* orthorhombic Cd₃BeSeTe₃ [Pmm2]: mBJ directionally averaged hole effective mass (harmonic mean) 0.348 m₀
* BeAl2Te3Se [P1], +3% uniaxial strain along [100], other dimensions held: DFT-r2SCAN lowest optical phonon frequency at Γ (imaginary shown as negative) 77.63 1/cm, ⟨ε∞⟩ 6.660, mean long-wavelength refractive index 2.581
* tetragonal Rh₅Zn [P4/mmm], +2.4% (001) biaxial strain: DFT (LDA) V/N 13 Å³ per atom
* tetragonal HfZr₂SnO₈ [P-42m]: DFT-HSE06 (remark: doubtful) directionally averaged hole effective mass (harmonic mean) 1.905 m₀
* trigonal HfTa₂V₃C₃ [P3m1]: DFT-HSE06 V/N 13 Å³ per atom
* Co2B [I4/mcm], +1.6% biaxial strain in the (001) plane, other dimensions held: DFT-HSE06 lowest optical phonon frequency at Γ (imaginary shown as negative) -606.9 1/cm
* tetragonal ZrTi₂CuN [P4/mmm]: PET-OMAD-S (machine-learned potential) V/N 14 Å³ per atom
* tetragonal Cd₂NF [I4₁/amd]: PET-MAD-S 1.6 (machine-learned potential) E_form -0.7 eV/atom
* tetragonal LuZr₃ [P4/mmm]: PET-OMat-S (machine-learned potential) V/N 24 Å³ per atom
* cubic HfPtCuZn [F-43m], in the unit cell of TaPtCuZn: DFT (LDA) electronic density of states near the Fermi level (within about 0.2 eV) 0.543 states/eV per atom, mean Fermi velocity ⟨vF⟩ 4.821 10⁵ m/s
* monoclinic HfZr₂GeO₈ [C2/m]: DFT-PBEsol V/N 12 Å³ per atom
* orthorhombic Sn₄N [Cmmm]: DFT-PBEsol lowest optical phonon frequency at Γ (imaginary shown as negative) -184.0 1/cm
* monoclinic KAlS₂ [C2]: DFT-PBEsol isotropic shear modulus μ (Hill approximation) 6.87 GPa, Young's modulus (Voigt–Reuss–Hill average) 18.15 GPa, Hill-averaged Poisson ratio 0.320, longitudinal wave velocity of the polycrystalline aggregate 3.783 km s⁻¹, transverse sound velocity vt of the polycrystalline aggregate 1.945 km s⁻¹, Debye temperature derived from elastic moduli 209.3 K
* Au5AgAl [P4/mmm]: PET-OMAD-S (machine-learned potential) elastic stiffness coefficient c44 45.98 GPa, Hill-averaged Poisson ratio 0.421, longitudinal wave velocity of the polycrystalline aggregate 3.259 km s⁻¹, transverse sound velocity vt of the polycrystalline aggregate 1.205 km s⁻¹, Debye temperature derived from elastic moduli 157.4 K
* hexagonal ZrAuAl [P-6m2]: DFT-r2SCAN (remark: doubtful: the cell's symmetry or starting geometry may have kept it from a lower structure) unit-cell edge length a 4.420 Å, c 6.554 Å
* trigonal Al₃NPAs [P3m1]: DFT-PBEsol (remark: without LO-TO splitting) top zone-centre optical mode 669 1/cm